Simulation summary

crystal & case & method & remark & result \\
\hline
a free-standing (011) film of 8 cation layers cut from polar orthorhombic (Pca21) ZrO2 & polar axis c, at +3% biaxial strain, bare, faces named by its polarization as cut & r²SCAN on r²SCAN+rVV10 geometries & not checked against measurements; the film left that phase as it relaxed, and what it became depends on the search & excess energy per surface area (mean of both faces, relative to the equally strained crystal) 1.314 J/m²; energy relative to the bulk monoclinic (P21/c) phase without strain 510.6 meV per cation; vacuum level at the polarization's positive face minus that at its negative face 0.00 eV \\
a free-standing (111) film of 8 cation layers cut from polar orthorhombic (Pca21) HfO2 & polar axis c, bare & one-shot HSE06 on r²SCAN+rVV10 orbitals and geometries & not checked against measurements; includes the effect of the field from its faces' net charge & excess energy per surface area (mean of both faces, relative to the crystal) 1.454 J/m²; energy relative to the bulk monoclinic (P21/c) phase 326.6 meV per cation \\